Simulation summary

compound  case  theory  remark  result
β-Si3N4(0001) slab carrying 6.0 OH and 6.0 NH surface groups per nm²  reaction O-H* + Ru(EtCp)2 → O-Ru(EtCp)* + EtCpH (Ru(EtCp)2 = bis(ethylcyclopentadienyl)ruthenium) at a full inhibitor layer of (dimethylamino)trimethylsilane (bound by SiMe3(NMe2) + H* → SiC3H9* + C2H7N; 2.0 per nm²), 1.50 nm² cell, gas at 10 Pa  transition-state theory on optB88-vdW//r2SCAN+rVV10  not checked against measurements; an unconfirmed saddle; the slab has a lower form; with estimated vibrations  activation energy of the reaction from the adsorbed state, from the local Arrhenius slope at 250 °C 3.27 eV; log10(k/s⁻¹) from the adsorbed state at 250 °C -18.3; log10 of the reverse rate constant in s⁻¹ at 250 °C 10.8; log10 of the reaction probability per impingement at T = 250 °C -29.5
a-SiO2 slab with 4.1 surface OH per nm²  reaction O-H* + HfCp(NMe2)3 → O-Hf(C5H5)(NMe2)2* + HNMe2 (HfCp(NMe2)3 = (cyclopentadienyl)tris(dimethylamido)hafnium) at a full inhibitor layer of trimethoxy(propyl)silane (bound by Si(nPr)(OMe)3 + H* → SiC5H13O2* + CH4O; 2.8 per nm²), less one molecule per cell,, 1.45 nm² cell, gas at 10 Pa  transition-state theory on optB88-vdW//r2SCAN+rVV10  not checked against measurements; from a constrained structure, not a true saddle; one patch of a glass that a learned potential made; the slab has a lower form; the top may be a constrained point on the way into the layer; with estimated vibrations  activation energy of the reaction from the adsorbed state, from the local Arrhenius slope at 250 °C 1.23 eV; log10(k/s⁻¹) from the adsorbed state at 250 °C -1.6; log10 of the reaction probability per impingement at T = 250 °C -9.5